[DFT (r2SCAN)] zinc-blende GaSb in F4̄3m, #216: volume per atom = 28.7 Å3/atom